Computed values

Compound & Symmetry & Case & Theory & d(N–O) at the defect [Å] \\
\hline
hexagonal La$_{2}$O$_{3}$ & P$\bar{3}$m1, no. 164 & Hf–N defect pair (Hf$_{La}$–N$_{O}$), charge state +3, 4-fold coordinated O site, C1 symmetry & RPBE at r2SCAN's lattice & 1.379 \\